Computed values

Formula, Space group, Method, Result
Mg2Ni2Al, Immm, DFT (r2SCAN), 3d-projected local density of states at the Fermi level per eV per nickel atom 0.41; 3p-projected local density of states at the Fermi level per eV per aluminum atom 0.54
FeNi6Ag, P4/mmm, DFT (r2SCAN), 3d-projected local density of states at the Fermi level per eV per iron atom 0.27; 3d-projected local density of states at the Fermi level per eV per nickel atom 0.79; 4d-projected local density of states at the Fermi level per eV per silver atom 0.18
Ag3TiS4, I-42m, DFT (r2SCAN), 4d-projected local density of states at the Fermi level per eV per silver atom 0.53; 3d-projected local density of states at the Fermi level per eV per titanium atom 0.24; 3p-projected local density of states at the Fermi level per eV per sulfur atom 0.95
HfAu₄Al₂, "R-3m, #166", DFT (r2SCAN), 5d-projected local density of states at the Fermi level per eV per hafnium atom 1.31; 5d-projected local density of states at the Fermi level per eV per gold atom 0.13; 3p-projected local density of states at the Fermi level per eV per aluminum atom 0.45
HfTiZn, P4/nmm, DFT (r2SCAN), 5d-projected local density of states at the Fermi level per eV per hafnium atom 0.86; 3d-projected local density of states at the Fermi level per eV per titanium atom 1.12; 3d-projected local density of states at the Fermi level per eV per zinc atom 0.019
Sn₂Te₂Se, "R-3m, #166", r2SCAN+rVV10, 5s-projected local density of states at the Fermi level per eV per tin atom 0.25; 5p-projected local density of states at the Fermi level per eV per tin atom 0.11; 5s-projected local density of states at the Fermi level per eV per tellurium atom 0.008; 5p-projected local density of states at the Fermi level per eV per tellurium atom 0.42; 4p-projected local density of states at the Fermi level per eV per selenium atom 0.38
La8Ge3PTe4, R-3m, r2SCAN+rVV10, 5d-projected local density of states at the Fermi level per eV per lanthanum atom 0.30; 4f-projected local density of states at the Fermi level per eV per lanthanum atom 0.032; 4s-projected local density of states at the Fermi level per eV per germanium atom 0.001; 4p-projected local density of states at the Fermi level per eV per germanium atom 0.094; 3p-projected local density of states at the Fermi level per eV per phosphorus atom 0.030; 5s-projected local density of states at the Fermi level per eV per tellurium atom 0.001
ZrZn7, P4/mmm, DFT (r2SCAN), 4d-projected local density of states at the Fermi level per eV per zirconium atom 0.84; 3d-projected local density of states at the Fermi level per eV per zinc atom 0.008
La₆BiO₁₂, "R-3, #148", DFT (r2SCAN), 5d-projected local density of states at the Fermi level per eV per lanthanum atom 0.035; 4f-projected local density of states at the Fermi level per eV per lanthanum atom 0.082; 6s-projected local density of states at the Fermi level per eV per bismuth atom 0.001; 6p-projected local density of states at the Fermi level per eV per bismuth atom 0.003; 2p-projected local density of states at the Fermi level per eV per oxygen atom 0.72
Ca2InGa, Fm-3m, DFT (r2SCAN), 3d-projected local density of states at the Fermi level per eV per calcium atom 0.31; 5s-projected local density of states at the Fermi level per eV per indium atom 0.034; 5p-projected local density of states at the Fermi level per eV per indium atom 0.52; 4s-projected local density of states at the Fermi level per eV per gallium atom 0.070; 4p-projected local density of states at the Fermi level per eV per gallium atom 0.42
LaCm₄N₅, "I4, #79", DFT (r2SCAN), 5d-projected local density of states at the Fermi level per eV per lanthanum atom 0.014; 4f-projected local density of states at the Fermi level per eV per lanthanum atom 0.010; Cm 6d PDOS at EF (states/eV/Cm atom) 0.011; Cm 5f PDOS at EF (states/eV/Cm atom) 0.017; 2p-projected local density of states at the Fermi level per eV per nitrogen atom 0.034
ZrRu₄Si₂, "Pnma, #62", DFT (r2SCAN), 4d-projected local density of states at the Fermi level per eV per zirconium atom 0.14; 4d-projected local density of states at the Fermi level per eV per ruthenium atom 0.32; 3p-projected local density of states at the Fermi level per eV per silicon atom 0.028